DFT results

According to DFT-r2SCAN, MnIrB (Amm2, No. 38) has a volume of 11.5 Å³/atom.